With r²SCAN's bands fitted to HSE06's (with spin-orbit coupling), we obtain for TiNb3O6 [R-3] an Eg used (HSE06+SOC) of 1.36 eV.